Relaxed structures from a DFT study of La on Al's site next to Zr on Al's site in Al2O3 (R-3c)

They can include metastable forms and reference structures, such as a clean host or a free molecule. Learned potentials proposed many of the starting structures, and made any amorphous part.

A periodic cell (Al74LaO114Zr, net moment 1 μB), relaxed in DD-r2SCAN (32.2% exact exchange):
190
Lattice="4.7188 10.8976 -4.2966 7.0782 -9.5354 -4.2966 -11.797 -1.3622 -4.2966" pbc="T T T"
O -0.73 -1.475 -11.817
O 1.64 0.116 -11.83
O -0.89 1.363 -11.833
Al 0.002 -0.009 -10.99
Al 0.01 -2.731 -10.507
Al -2.351 1.367 -10.504
Al 2.359 1.362 -10.485
O -1.631 -5.323 -9.658
O -3.796 -4.077 -9.662
O 0.911 -4.096 -9.664
O -1.625 -2.833 -9.673
O 3.075 -2.839 -9.678
O -3.97 -1.255 -9.691
O 0.718 -1.263 -9.703
O 5.444 -1.248 -9.682
O -1.444 -0.005 -9.682
O 3.272 0.002 -9.659
O -3.968 1.255 -9.659
O 0.725 1.252 -9.659
O 5.452 1.254 -9.703
O -1.637 2.842 -9.678
O 3.08 2.832 -9.659
O -3.796 4.082 -9.656
O 0.906 4.095 -9.703
O -1.644 5.345 -9.664
Al 0 -5.451 -8.824
Al -4.728 -5.424 -8.816
Al -2.36 -1.372 -8.839
Al 2.346 -1.39 -8.844
Al 7.086 -1.357 -8.839
Al -4.688 2.722 -8.816
Al -0.018 2.749 -8.844
Al 4.748 2.727 -8.844
Al -2.362 6.811 -8.824
Al -2.354 -4.095 -8.359
Al 2.348 -4.11 -8.353
Al -4.7 -0.007 -8.355
Al -0.038 -0.019 -8.379
Al 4.754 -0.024 -8.379
Al 9.441 0.009 -8.359
Al -2.375 4.107 -8.353
Al 2.361 4.129 -8.379
Al -4.719 -8.145 -8.34
Al -4.744 8.159 -8.34
O -5.509 -1.458 -7.552
O 3.81 -1.393 -7.554
O 1.548 -0.304 -7.552
O -0.753 1.483 -7.554
O 4.207 1.493 -7.552
O 1.322 2.897 -7.552
O 4.02 3.997 -7.554
O -0.921 -9.535 -7.533
O -3.08 -8.29 -7.533
O -5.451 -6.698 -7.504
O -0.734 -6.723 -7.537
O 1.438 -5.47 -7.52
O -3.273 -5.442 -7.521
O -5.447 -4.216 -7.513
O -0.723 -4.217 -7.523
O 3.972 -4.19 -7.511
O 1.631 -2.689 -7.51
O -3.06 -2.635 -7.523
O 6.36 -2.605 -7.528
O -0.933 -1.379 -7.533
O 8.53 -1.333 -7.523
O -7.34 -0.112 -7.491
O -3.077 -0.119 -7.528
O 6.378 -0.118 -7.533
O -5.37 1.502 -7.507
O 8.731 1.483 -7.523
O -3.255 2.741 -7.511
O 6.231 2.757 -7.51
O -5.43 3.983 -7.504
O -0.786 4.018 -7.51
O 8.736 3.98 -7.52
O -7.782 5.564 -7.513
O -3.097 5.576 -7.52
O 1.631 5.583 -7.533
O -5.631 6.802 -7.504
O -0.932 6.82 -7.523
O -3.096 8.083 -7.537
Al -7.073 -6.813 -6.674
Al -2.369 -6.809 -6.693
Al 2.355 -6.815 -6.674
Al -4.675 -2.771 -6.685
Al -0.016 -2.743 -6.69
Al 4.733 -2.728 -6.689
Al 9.455 -2.663 -6.685
Al -2.37 1.351 -6.689
Al 7.102 1.357 -6.69
Al -4.721 5.454 -6.674
Al -0.009 5.472 -6.69
Al 4.714 5.463 -6.689
Al -2.354 9.542 -6.693
Al -6.972 1.424 -6.649
Zr 2.359 1.362 -6.64
Al 2.359 -9.523 -6.21
Al -4.73 -5.456 -6.21
Al -0.001 -5.459 -6.208
Al 4.683 -5.425 -6.2
Al 2.358 -1.475 -6.211
Al -6.983 -1.371 -6.196
Al -2.375 -1.38 -6.223
Al 7.101 -1.367 -6.223
Al -4.681 2.743 -6.2
Al -9.478 2.811 -6.196
Al -0.098 2.781 -6.211
Al 4.816 2.78 -6.211
Al -2.368 6.816 -6.208
Al 2.351 6.833 -6.223
Al 7.075 6.768 -6.2
O -8.725 -1.435 -5.465
O -8.552 1.335 -5.465
O 3.091 -8.061 -5.367
O 0.92 -6.815 -5.381
O 5.621 -6.798 -5.36
O -1.642 -5.559 -5.385
O 3.073 -5.566 -5.36
O -8.721 -3.993 -5.36
O -4.001 -3.988 -5.377
O 0.711 -4.003 -5.363
O 5.438 -3.984 -5.363
O 3.279 -2.781 -5.359
O -6.154 -2.738 -5.361
O -1.462 -2.746 -5.394
O -3.992 -1.486 -5.366
O 0.691 -1.52 -5.387
O 5.483 -1.52 -5.381
O 3.22 -0.111 -5.38
O -1.699 0.097 -5.381
O -3.81 1.368 -5.363
O 0.653 1.353 -5.38
O 5.689 1.359 -5.387
O -6.339 2.617 -5.36
O -1.689 2.637 -5.359
O 3.204 2.844 -5.38
O -3.998 4.207 -5.36
O 0.696 4.247 -5.387
O 5.487 4.23 -5.359
O -1.463 5.471 -5.363
O 3.293 5.509 -5.381
O 0.712 6.725 -5.394
O 5.449 6.702 -5.363
O 3.068 8.287 -5.366
O 0.906 9.544 -5.377
O 7.778 -5.531 -5.31
O -6.32 0.116 -5.31
Al -0.11 -0.074 -4.552
Al 4.837 -0.058 -4.552
Al 2.35 4.218 -4.552
Al 4.719 -8.172 -4.528
Al -2.368 -4.082 -4.543
Al 2.341 -4.113 -4.519
Al -9.438 0 -4.522
Al -4.693 -0.005 -4.52
Al -2.373 4.115 -4.519
Al 4.701 8.153 -4.52
Al 2.384 -6.809 -4.056
Al -4.73 -2.726 -4.063
Al -0.016 -2.738 -4.059
Al 4.709 -2.746 -4.055
Al -2.374 1.381 -4.055
Al -0.005 5.469 -4.059
Al 4.741 5.451 -4.055
Al -7.054 1.348 -4.044
La 2.359 1.362 -3.589
O -0.868 -1.312 -3.255
O 1.657 5.493 -3.255
O 1.642 -5.363 -3.214
O -0.924 -4.087 -3.232
O 3.804 -4.101 -3.207
O 1.626 -2.913 -3.211
O -3.112 -2.844 -3.226
O -5.437 -1.256 -3.224
O 4.009 -1.259 -3.199
O 1.213 -0.399 -3.195
O -3.288 0.014 -3.217
O -0.736 1.243 -3.199
O -5.435 1.258 -3.207
O -3.095 2.842 -3.207
O 1.407 3.235 -3.195
O -0.977 4.134 -3.211
O 3.803 4.101 -3.199
Al 2.359 -1.486 -2.352
Al -2.422 -1.377 -2.388
Al -0.107 2.786 -2.352
Al -0.056 -0.079 -1.899
O 0.76 1.462 -1.168
O -1.654 -0.113 -1.065
O 0.901 -1.396 -1.013

A periodic cell (Al74LaO114Zr, charge -1, net moment 2 μB), relaxed in DD-r2SCAN (32.2% exact exchange):
190
Lattice="4.7188 10.8976 -4.2966 7.0782 -9.5354 -4.2966 -11.797 -1.3622 -4.2966" pbc="T T T"
O -0.74 -1.487 -11.768
O 1.639 0.113 -11.807
O -0.899 1.36 -11.825
Al -0.003 -0.006 -10.966
Al 0.017 -2.725 -10.473
Al -2.353 1.364 -10.5
Al 2.361 1.364 -10.504
O -1.638 -5.328 -9.663
O -3.799 -4.07 -9.655
O 0.909 -4.101 -9.654
O -1.624 -2.829 -9.651
O 3.079 -2.834 -9.677
O -3.974 -1.254 -9.695
O 0.726 -1.246 -9.656
O 5.434 -1.244 -9.677
O -1.436 0.004 -9.669
O 3.267 0.001 -9.672
O -3.979 1.261 -9.674
O 0.726 1.25 -9.685
O 5.434 1.25 -9.68
O -1.627 2.843 -9.684
O 3.092 2.843 -9.71
O -3.794 4.07 -9.66
O 0.911 4.096 -9.712
O -1.639 5.342 -9.667
Al 0.02 2.733 -8.866
Al -0.006 -5.453 -8.826
Al -4.723 -5.429 -8.818
Al 2.358 -1.369 -8.824
Al -2.355 -1.35 -8.831
Al 7.065 -1.348 -8.833
Al -4.706 2.715 -8.827
Al 4.713 2.723 -8.847
Al -2.353 6.803 -8.816
Al -2.35 -4.087 -8.355
Al 2.35 -4.093 -8.358
Al -4.713 -0.009 -8.366
Al 4.709 0.006 -8.357
Al -2.357 4.097 -8.366
Al 2.374 4.111 -8.388
Al -4.717 -8.157 -8.344
Al 0.008 0.018 -8.341
Al 9.438 0.001 -8.335
Al -4.752 8.148 -8.298
O 1.646 -2.635 -7.557
O -5.517 -1.454 -7.556
O 3.82 -1.393 -7.56
O -3.094 -0.111 -7.572
O -0.759 1.506 -7.569
O 4.006 1.499 -7.561
O 1.453 2.777 -7.633
O 4.026 4.004 -7.58
O -0.919 -9.54 -7.534
O -3.08 -8.29 -7.539
O -5.443 -6.699 -7.505
O -0.735 -6.718 -7.545
O 1.439 -5.467 -7.528
O -3.271 -5.438 -7.524
O -5.443 -4.212 -7.516
O -0.718 -4.215 -7.521
O 3.97 -4.185 -7.514
O -3.047 -2.623 -7.513
O 6.357 -2.601 -7.528
O -0.892 -1.347 -7.486
O 8.513 -1.33 -7.505
O -7.371 -0.127 -7.5
O 1.638 -0.108 -7.501
O 6.348 -0.105 -7.529
O -5.387 1.5 -7.52
O 8.72 1.48 -7.514
O 6.179 2.717 -7.531
O -3.266 2.753 -7.524
O -5.444 3.978 -7.509
O -0.729 4.025 -7.547
O 8.72 3.972 -7.518
O -7.786 5.545 -7.494
O -3.082 5.559 -7.516
O 1.633 5.572 -7.539
O -5.63 6.786 -7.459
O -0.928 6.826 -7.527
O -3.094 8.066 -7.522
Al -7.071 -6.818 -6.686
Al -2.37 -6.811 -6.702
Al 2.352 -6.813 -6.681
Al -4.676 -2.762 -6.687
Al 0.028 -2.77 -6.676
Al 4.733 -2.73 -6.691
Al 9.447 -2.671 -6.678
Al -7.002 1.401 -6.666
Al -2.397 1.375 -6.716
Al 2.376 1.447 -6.679
Al 7.091 1.361 -6.689
Al -4.712 5.443 -6.668
Al 4.715 5.435 -6.686
Al -0.001 5.497 -6.692
Al -2.36 9.535 -6.683
Al -0.047 2.831 -6.288
Al 2.345 -9.525 -6.207
Al -4.726 -5.453 -6.212
Al -0.005 -5.487 -6.209
Al 4.681 -5.423 -6.203
Al -6.989 -1.369 -6.206
Al -2.373 -1.367 -6.216
Al 2.421 -1.371 -6.221
Al 7.093 -1.361 -6.216
Al 4.75 2.739 -6.234
Al -9.485 2.799 -6.222
Al -4.716 2.754 -6.206
Al 7.068 6.737 -6.199
Al -2.371 6.819 -6.201
Al 2.354 6.82 -6.208
O 0.937 1.606 -5.598
O 3.244 0.076 -5.51
O -1.886 0.178 -5.456
O -8.556 1.33 -5.457
O 3.139 2.763 -5.489
O 3.088 -8.066 -5.367
O 0.92 -6.838 -5.389
O -1.648 -5.56 -5.393
O 3.073 -5.567 -5.362
O -3.996 -3.984 -5.379
O 5.447 -3.979 -5.368
O 3.306 -2.752 -5.37
O -6.159 -2.744 -5.369
O -1.443 -2.735 -5.372
O 0.86 -1.753 -5.4
O -8.691 -1.473 -5.404
O -4.006 -1.487 -5.367
O 5.474 -1.5 -5.383
O 5.686 1.367 -5.402
O -6.369 2.62 -5.377
O -1.652 2.653 -5.379
O -3.999 4.213 -5.369
O 5.46 4.197 -5.369
O 0.701 4.286 -5.416
O -1.462 5.475 -5.371
O 3.282 5.475 -5.381
O 0.706 6.741 -5.392
O 0.893 9.545 -5.368
O 5.611 -6.778 -5.334
O 7.779 -5.533 -5.315
O 0.713 -4.089 -5.346
O -8.709 -4.036 -5.336
O -6.327 0.115 -5.318
O -3.876 1.423 -5.349
O 5.441 6.676 -5.348
O 3.047 8.256 -5.311
Zr 0.051 -0.012 -4.637
Al 4.807 -0.019 -4.583
Al 2.338 4.143 -4.597
Al 4.716 -8.17 -4.525
Al -2.363 -4.084 -4.537
Al 2.352 -4.105 -4.53
Al -9.436 -0.016 -4.53
Al -4.699 0.008 -4.525
Al -2.364 4.111 -4.529
Al 4.689 8.119 -4.48
Al 2.363 -6.828 -4.061
Al -4.729 -2.717 -4.067
Al 4.717 -2.737 -4.068
Al -7.066 1.345 -4.057
Al -2.395 1.386 -4.066
Al 4.718 5.428 -4.059
Al 0.006 5.472 -4.061
Al 0.001 -2.781 -4.023
La 2.289 1.295 -3.651
O 1.653 5.487 -3.252
O 1.648 -5.39 -3.2
O -0.928 -4.115 -3.216
O 3.817 -4.105 -3.218
O 1.646 -2.953 -3.18
O -3.116 -2.852 -3.219
O -5.448 -1.256 -3.22
O 3.998 -1.255 -3.225
O -3.298 0.006 -3.214
O -5.451 1.255 -3.202
O -3.104 2.855 -3.216
O 1.397 3.22 -3.206
O -0.978 4.147 -3.21
O 3.785 4.067 -3.233
O -0.846 -1.404 -3.131
O -0.819 1.307 -3.116
O 1.277 -0.471 -2.972
Al -2.43 -1.387 -2.368
Al 2.42 -1.536 -2.29
Al -0.115 2.791 -2.343
Al -0.044 -0.137 -1.817
O 0.745 1.454 -1.129
O -1.663 -0.13 -1.028
O 0.896 -1.437 -0.898

A periodic cell (Al74LaO114Zr, charge +1), relaxed in r2SCAN:
190
Lattice="4.7594 10.9914 -4.332 7.1392 -9.6175 -4.332 -11.8986 -1.3739 -4.332" pbc="T T T"
O -0.736 -1.489 -11.914
O 1.655 0.116 -11.928
O -0.898 1.376 -11.933
Al -0.001 -0.009 -11.091
Al 0.009 -2.754 -10.59
Al -2.379 1.379 -10.592
Al 2.379 1.374 -10.585
O -1.641 -2.856 -9.755
O 3.106 -2.863 -9.756
O -4.011 -1.263 -9.769
O 0.725 -1.266 -9.776
O 5.489 -1.263 -9.762
O -1.459 -0.001 -9.762
O 5.493 1.261 -9.776
O -1.654 2.863 -9.756
O 0.92 4.126 -9.776
O -1.645 -5.367 -9.739
O -3.834 -4.108 -9.741
O 0.921 -4.127 -9.74
O 3.294 0.003 -9.738
O -4.011 1.265 -9.742
O 0.735 1.267 -9.738
O 3.109 2.851 -9.738
O -3.829 4.115 -9.734
O -1.656 5.387 -9.74
Al -4.772 -5.467 -8.89
Al 0 -5.495 -8.9
Al -2.384 -1.387 -8.915
Al 2.369 -1.409 -8.928
Al 7.152 -1.371 -8.915
Al -4.728 2.745 -8.886
Al -0.025 2.774 -8.928
Al 4.794 2.756 -8.928
Al -2.38 6.868 -8.9
Al -0.057 -0.017 -8.463
Al 4.802 -0.041 -8.463
Al 2.393 4.179 -8.463
Al -4.765 -8.21 -8.405
Al -2.375 -4.129 -8.427
Al 2.367 -4.14 -8.418
Al -4.736 -0.008 -8.421
Al 9.521 0.008 -8.427
Al -2.389 4.141 -8.418
Al -4.787 8.222 -8.405
O -0.929 -9.616 -7.596
O -3.107 -8.362 -7.596
O -5.499 -6.754 -7.563
O -0.739 -6.781 -7.601
O -3.302 -5.489 -7.582
O 1.451 -5.512 -7.58
O -0.728 -4.251 -7.585
O -5.496 -4.248 -7.576
O 4.002 -4.219 -7.569
O -3.082 -2.654 -7.586
O 1.646 -2.683 -7.576
O 6.409 -2.624 -7.59
O -5.56 -1.466 -7.612
O -0.934 -1.385 -7.597
O 3.831 -1.388 -7.6
O 8.598 -1.343 -7.586
O 1.573 -0.247 -7.626
O -7.398 -0.103 -7.561
O -3.097 -0.118 -7.59
O 6.425 -0.116 -7.597
O -5.409 1.515 -7.568
O -0.739 1.498 -7.6
O 4.186 1.486 -7.626
O 8.804 1.495 -7.585
O -3.275 2.765 -7.569
O 6.259 2.767 -7.576
O 1.378 2.882 -7.626
O -5.478 4.013 -7.565
O -0.767 4.037 -7.576
O 4.045 4.012 -7.6
O 8.806 4.012 -7.58
O -7.852 5.608 -7.576
O -3.12 5.62 -7.58
O 1.646 5.622 -7.597
O -5.681 6.858 -7.563
O -0.938 6.877 -7.585
O -3.124 8.152 -7.601
Al -2.387 -6.865 -6.759
Al -2.373 9.621 -6.759
Al -7.138 -6.87 -6.731
Al 2.378 -6.872 -6.731
Al -4.711 -2.793 -6.744
Al -0.018 -2.764 -6.749
Al 4.772 -2.749 -6.745
Al 9.532 -2.683 -6.744
Al -7.021 1.443 -6.704
Al -2.387 1.363 -6.745
Zr 2.379 1.374 -6.746
Al 7.162 1.366 -6.749
Al -4.761 5.497 -6.731
Al -0.006 5.519 -6.749
Al 4.753 5.507 -6.745
Al 2.379 -9.606 -6.258
Al -4.77 -5.502 -6.258
Al 0.003 -5.5 -6.26
Al -2.389 -1.387 -6.27
Al 7.154 -1.376 -6.27
Al -2.385 6.868 -6.26
Al 2.373 6.883 -6.27
Al 4.719 -5.466 -6.245
Al 2.378 -1.485 -6.246
Al -7.03 -1.381 -6.244
Al -9.568 2.846 -6.244
Al -4.714 2.767 -6.245
Al -0.096 2.804 -6.246
Al 4.855 2.803 -6.246
Al 7.133 6.82 -6.245
O -8.797 -1.44 -5.517
O -8.634 1.345 -5.517
O 3.113 -8.13 -5.408
O 0.926 -6.87 -5.424
O 5.667 -6.857 -5.406
O -1.652 -5.607 -5.43
O 3.098 -5.611 -5.402
O 7.839 -5.58 -5.355
O -8.795 -4.029 -5.406
O -4.033 -4.021 -5.423
O 0.721 -4.029 -5.41
O 5.48 -4.009 -5.406
O -6.206 -2.762 -5.407
O -1.469 -2.765 -5.437
O 3.303 -2.788 -5.395
O -4.021 -1.496 -5.409
O 0.703 -1.521 -5.441
O 5.509 -1.514 -5.43
O 3.188 -0.026 -5.42
O -6.373 0.122 -5.355
O -1.687 0.107 -5.43
O -3.833 1.379 -5.406
O 0.762 1.374 -5.42
O 5.724 1.37 -5.441
O -6.393 2.642 -5.406
O -1.687 2.655 -5.395
O 3.187 2.774 -5.42
O -4.029 4.244 -5.402
O 0.71 4.273 -5.441
O 5.522 4.255 -5.395
O -1.471 5.512 -5.41
O 3.315 5.528 -5.43
O 0.719 6.776 -5.437
O 5.49 6.75 -5.406
O 3.094 8.352 -5.409
O 0.913 9.624 -5.423
Al 4.757 -8.244 -4.568
Al -2.389 -4.112 -4.583
Al 2.361 -4.148 -4.554
Al -0.087 -0.068 -4.59
Al -4.729 -0.004 -4.558
Al 4.861 -0.041 -4.59
Al -2.394 4.151 -4.554
Al 2.363 4.23 -4.59
Al 4.74 8.219 -4.558
Al -9.519 0 -4.549
Al 2.401 -6.872 -4.086
Al -0.019 -2.765 -4.089
Al 4.749 -2.763 -4.083
Al -4.769 -2.75 -4.095
Al -7.108 1.361 -4.073
Al -2.389 1.39 -4.083
Al -0.006 5.52 -4.089
Al 4.777 5.495 -4.083
La 2.379 1.374 -3.458
O -0.933 -4.129 -3.258
O -3.137 -2.874 -3.254
O -5.483 -1.266 -3.25
O -0.87 -1.322 -3.28
O 1.669 5.536 -3.28
O 1.652 -5.416 -3.237
O 3.834 -4.133 -3.233
O 1.636 -2.943 -3.236
O 4.034 -1.254 -3.239
O 1.229 -0.412 -3.229
O -3.311 0.013 -3.244
O -5.48 1.269 -3.231
O -0.723 1.254 -3.239
O -3.117 2.867 -3.233
O 1.408 3.262 -3.229
O 3.827 4.12 -3.239
O -0.988 4.176 -3.236
Al 2.38 -1.512 -2.373
Al -2.443 -1.395 -2.412
Al -0.12 2.816 -2.372
Al -0.061 -0.092 -1.913
O 0.771 1.468 -1.185
O -1.67 -0.115 -1.075
O 0.911 -1.412 -1.023

A periodic cell (Al74LaO114Zr, net moment 1 μB), relaxed in r2SCAN:
190
Lattice="4.7594 10.9914 -4.332 7.1392 -9.6175 -4.332 -11.8986 -1.3739 -4.332" pbc="T T T"
O -0.736 -1.488 -11.913
O 1.654 0.117 -11.926
O -0.899 1.375 -11.93
Al 0.002 -0.009 -11.082
Al 0.011 -2.754 -10.59
Al -2.372 1.378 -10.588
Al 2.379 1.374 -10.572
O -1.64 -2.857 -9.753
O 3.101 -2.863 -9.758
O -4.005 -1.266 -9.771
O 0.725 -1.273 -9.781
O 5.491 -1.258 -9.761
O -1.456 -0.005 -9.761
O 5.498 1.264 -9.781
O -1.651 2.867 -9.758
O 0.915 4.13 -9.781
O -1.645 -5.369 -9.737
O -3.828 -4.112 -9.741
O 0.918 -4.131 -9.743
O 3.3 0.002 -9.74
O -4.004 1.266 -9.739
O 0.731 1.262 -9.74
O 3.107 2.857 -9.74
O -3.828 4.118 -9.736
O -1.658 5.391 -9.743
Al -4.768 -5.471 -8.89
Al 0 -5.498 -8.899
Al -2.38 -1.383 -8.914
Al 2.368 -1.4 -8.92
Al 7.147 -1.369 -8.914
Al -4.728 2.745 -8.89
Al -0.018 2.77 -8.92
Al 4.787 2.751 -8.92
Al -2.382 6.87 -8.899
Al -4.759 -8.215 -8.407
Al -2.374 -4.131 -8.426
Al 2.368 -4.144 -8.42
Al -4.741 -0.006 -8.422
Al -0.038 -0.017 -8.446
Al 4.792 -0.024 -8.446
Al 9.523 0.009 -8.426
Al -2.394 4.142 -8.42
Al 2.383 4.162 -8.446
Al -4.785 8.23 -8.407
O -0.929 -9.617 -7.594
O -3.106 -8.361 -7.594
O -5.497 -6.756 -7.565
O -0.74 -6.78 -7.598
O -3.301 -5.489 -7.581
O 1.45 -5.516 -7.581
O -5.494 -4.253 -7.575
O -0.729 -4.252 -7.584
O 4.006 -4.226 -7.572
O -3.086 -2.657 -7.585
O 1.645 -2.708 -7.572
O 6.415 -2.628 -7.59
O -5.557 -1.47 -7.615
O -0.939 -1.388 -7.595
O 3.843 -1.408 -7.619
O 8.603 -1.344 -7.585
O 1.568 -0.296 -7.614
O -3.104 -0.12 -7.59
O 6.431 -0.119 -7.595
O -5.418 1.516 -7.57
O -0.762 1.497 -7.619
O 4.231 1.506 -7.614
O 8.805 1.495 -7.584
O -3.284 2.765 -7.572
O 6.282 2.779 -7.572
O 1.339 2.911 -7.614
O -5.477 4.017 -7.566
O 4.057 4.033 -7.619
O 8.81 4.014 -7.581
O -0.789 4.051 -7.572
O -7.849 5.612 -7.575
O -3.123 5.623 -7.581
O 1.646 5.629 -7.595
O -5.68 6.861 -7.565
O -0.939 6.878 -7.584
O -3.122 8.152 -7.598
O -7.407 -0.115 -7.549
Al -2.389 -6.868 -6.75
Al -2.374 9.624 -6.75
Al -7.134 -6.872 -6.731
Al 2.375 -6.874 -6.731
Al -4.716 -2.794 -6.742
Al -0.017 -2.766 -6.747
Al 4.775 -2.752 -6.747
Al 9.536 -2.687 -6.742
Al -7.036 1.434 -6.706
Al -2.392 1.362 -6.747
Zr 2.379 1.374 -6.678
Al 7.162 1.368 -6.747
Al -4.761 5.501 -6.731
Al -0.008 5.519 -6.747
Al 4.754 5.511 -6.747
Al 2.378 -9.605 -6.258
Al -4.77 -5.503 -6.258
Al -0.001 -5.505 -6.256
Al 2.38 -1.489 -6.263
Al -2.396 -1.392 -6.271
Al 7.162 -1.379 -6.271
Al -0.1 2.804 -6.263
Al 4.858 2.806 -6.263
Al -2.388 6.874 -6.256
Al 2.372 6.892 -6.271
Al 4.724 -5.473 -6.249
Al -7.047 -1.382 -6.243
Al -9.559 2.832 -6.243
Al -4.722 2.766 -6.249
Al 7.136 6.828 -6.249
O -8.799 -1.451 -5.504
O -8.623 1.349 -5.504
O 3.117 -8.13 -5.411
O 0.928 -6.874 -5.426
O 5.669 -6.857 -5.405
O -1.656 -5.607 -5.429
O 3.1 -5.614 -5.404
O 7.845 -5.579 -5.352
O -8.796 -4.027 -5.405
O -4.035 -4.022 -5.421
O 0.718 -4.036 -5.407
O 5.485 -4.018 -5.407
O -6.207 -2.761 -5.405
O -1.474 -2.769 -5.439
O 3.307 -2.805 -5.403
O -4.027 -1.499 -5.409
O 0.699 -1.531 -5.432
O 5.531 -1.533 -5.426
O 3.254 -0.115 -5.434
O -6.375 0.117 -5.352
O -1.714 0.098 -5.426
O -3.843 1.38 -5.407
O 0.653 1.36 -5.434
O 5.735 1.371 -5.432
O -6.394 2.64 -5.405
O -1.703 2.66 -5.403
O 3.231 2.875 -5.434
O -4.033 4.244 -5.404
O 0.704 4.281 -5.432
O 5.534 4.267 -5.403
O -1.475 5.518 -5.407
O 3.321 5.556 -5.426
O 0.718 6.782 -5.439
O 5.496 6.759 -5.407
O 3.094 8.358 -5.409
O 0.914 9.626 -5.421
Al 4.76 -8.242 -4.567
Al -2.388 -4.118 -4.582
Al 2.362 -4.148 -4.558
Al -0.111 -0.074 -4.588
Al 4.878 -0.059 -4.588
Al -9.519 0 -4.565
Al -4.734 -0.005 -4.558
Al -2.394 4.15 -4.558
Al 2.371 4.255 -4.588
Al 4.742 8.224 -4.558
Al 2.404 -6.868 -4.088
Al -0.015 -2.762 -4.09
Al 4.75 -2.77 -4.086
Al -4.77 -2.749 -4.094
Al -7.115 1.359 -4.075
Al -2.395 1.393 -4.086
Al -0.005 5.515 -4.09
Al 4.783 5.499 -4.086
La 2.379 1.374 -3.643
O -0.932 -4.122 -3.258
O -3.138 -2.869 -3.253
O -0.874 -1.323 -3.283
O 1.671 5.54 -3.283
O 1.656 -5.409 -3.24
O 3.837 -4.136 -3.234
O 1.641 -2.936 -3.238
O -5.484 -1.267 -3.249
O 4.044 -1.271 -3.226
O 1.223 -0.398 -3.217
O -3.316 0.014 -3.243
O -5.482 1.268 -3.233
O -0.743 1.254 -3.226
O -3.122 2.866 -3.234
O 1.423 3.26 -3.217
O 3.837 4.138 -3.226
O -0.984 4.168 -3.238
Al 2.38 -1.494 -2.374
Al -2.442 -1.389 -2.41
Al -0.105 2.807 -2.374
Al -0.053 -0.077 -1.911
O 0.763 1.475 -1.172
O -1.668 -0.114 -1.073
O 0.908 -1.408 -1.02
